Simulation summary

At the BEEF-vdW level, a neutral Pd vacancy (10-fold site) in Ti3Co2Pd2As4 (Pm) (33-atom cell) shows a density of states within about 0.4 eV of the Fermi level of 0.706 states/eV per atom.
According to HSE, a neutral Ru-on-Y antisite (14-fold site) in Y4RuPt3 (P4/mmm) (32-atom cell) has a density of states within about 0.4 eV of the Fermi level of 0.471 states/eV per atom.
At the LDA (VWN) level, orthorhombic Rh5NiAl6 (Immm, no. 71) (remark: doubtful: the average over energy may be far from the value at the Fermi level itself, and can even change the other way) shows a density of states within about 0.4 eV of the Fermi level of 0.403 states/eV per atom.
At the r²SCAN level, the neutral V_Fe defect in tetragonal Heusler FeRh2Sn (32 atoms/cell) (remark: doubtful: the average over energy may be far from the value at the Fermi level itself, and can even change the other way) shows a density of states within about 0.4 eV of the Fermi level of 0.403 states/eV per atom.
At the r²SCAN level, V substituting for Cr in Cr2Mn3Al (P4/mmm) (1 in 8) shows a density of states within about 0.4 eV of the Fermi level of 0.593 states/eV per atom.
At the mBEEF level, a neutral Te-on-Nb antisite in 2H-NbTe2 (P63/mmc) (24-atom cell) shows a density of states within about 0.4 eV of the Fermi level of 0.587 states/eV per atom.
At the mBEEF level, CaAuIn (Pnma) shows a density of states within about 0.4 eV of the Fermi level of 0.422 states/eV per atom.
According to LDA, cubic Y6In2C (Fm-3m, no. 225) has a density of states within about 0.4 eV of the Fermi level of 0.676 states/eV per atom.
At the LDA level, rhombohedral GdIn (R-3m, no. 166) shows a density of states within about 0.4 eV of the Fermi level of 2.221 states/eV per atom, a spin polarisation near the Fermi level of -73.30 % and a largest spin moment on one atom of 6.969 μB.
According to r²SCAN, P substituting for C (next to 6 Nb) in Nb3WAl2C2 (P3m1) (1 in 8) has a density of states within about 0.4 eV of the Fermi level of 0.385 states/eV per atom.
At the HSE level, the Nb_Ta defect (next to 10 Co and 2 Rh) in monoclinic Ta3RhCo8 (P2/m, no. 10) (1 in every 6 substituted) shows a density of states within about 0.4 eV of the Fermi level of 0.384 states/eV per atom.
According to GGA-PBEsol, trigonal W2MoAl3N6 (P3m1, no. 156) (remark: doubtful: the cell's symmetry or starting geometry may have kept it from a lower structure) has a density of states within about 0.4 eV of the Fermi level of 0.398 states/eV per atom and a largest spin moment on one atom of 0.000 μB.